Simulation summary

Crystal	Symmetry	Case	Method	Remark	Base-10 logarithm of the permeability in atoms per meter per second at 100 °C	Base-10 logarithm of the permeability in atoms per meter per second at 400 °C	Base-10 logarithm of the permeability in atoms per meter per second at 800 °C
zirconium disilicide	Cmcm	interstitial F diffusion, fastest direction: [100], at 1 bar HF and 1 bar H2, dilute limit, compound formation neglected	r2SCAN+rVV10 + harmonic transition-state theory on rescaled r2SCAN geometries and vibrations	not checked against measurements	-14.8	-0.2	6.6
Ti2AlC	P63/mmc	Cl migration by the interstitial mechanism, in the fastest direction, within the (001) plane, under 1 bar of Cl2, as if the solution stayed dilute and no compound formed	r2SCAN + harmonic transition-state theory	not checked against measurements; one saddle of the network is mostly a move of host atoms, with an assumed prefactor; a lower path may have been missed	-7.5	3.9	9.2
trinickel aluminide	Pm-3m	interstitial Cl diffusion, exposed to Cl2 at 1 bar, extrapolated from infinite dilution, ignoring compound formation	r2SCAN+rVV10 + harmonic transition-state theory on rescaled r2SCAN geometries and vibrations	not checked against measurements; run without spin, though r2SCAN would give the crystal moments; the small cell strains the interstitial, raising its energy; the small cell strains the saddle, raising its energy	-52.6	-21.1	-6.5
MoN	Pnma	S migration by the interstitial mechanism, at rest S takes a site of N and pushes that atom out, in the fastest direction, along [010], under 1 bar each of H2S and H2, as if the solution stayed dilute and no compound formed	r2SCAN+rVV10 + harmonic transition-state theory on rescaled r2SCAN geometries and vibrations	not checked against measurements; the defect's cell may have distorted, which slightly raises its energy; the small cell strains the interstitial, raising its energy; the barrier along one axis is at rougher settings; a lower path may have been missed	-98.2	-45.9	-21.5